compound	symmetry	system	method	unrelaxed formation energy [eV]	change of net moment [μB]
EuRh2P2	I4/mmm	neutral P vacancy, P-rich	DFT-r2SCAN	2.50	0.4